transition-state theory on rev-vdW-DF2//r²SCAN+rVV10 (no better than guessing on published processes) run on uncovered Mo(110) vs. NH₂/NH-terminated amorphous Si₃N₄ (4.3 and 4.3 per nm² respectively), initial uptake of tricarbonyl(cycloheptatriene)molybdenum after the inhibitor 3-hexyne (100 Pa; a layer with a one-molecule gap in each cell wherever it stays), precursor at 10 Pa (remark: this method missed its lab check on sticking probabilities; first steps on ideal surfaces, not a film's selectivity; one patch of a glass that a learned potential made; the slab has a lower form; this approach missed its lab check on selectivity; uptake on Mo(110) is rough) finished: log10 of the ratio of the uptake rate on Mo(110) to that on Si₃N₄ at 150 °C = 15.4, log10 of the ratio of the uptake rate on Mo(110) to that on Si₃N₄ at 250 °C = 13.5, log10 of the ratio of the uptake rate on Mo(110) to that on Si₃N₄ at 350 °C = 12.0